Calculated properties

When Co$_2$Pd$_2$Ni$_5$ (space group C2/m, No. 12) is calculated with PBEsol, the longitudinal sound velocity v$_l$ (polycrystalline) is 5.914 km s⁻¹, the transverse sound velocity v$_t$ of the polycrystalline aggregate is 3.126 km s⁻¹ and the Debye temperature from elastic constants is 461.9 K. When Na2ScSbSeS3 (space group Pm) is calculated with PBEsol, the longitudinal sound velocity v$_l$ (polycrystalline) is 4.884 km s⁻¹, the transverse sound velocity v$_t$ of the polycrystalline aggregate is 2.851 km s⁻¹ and the Debye temperature from elastic constants is 337.1 K.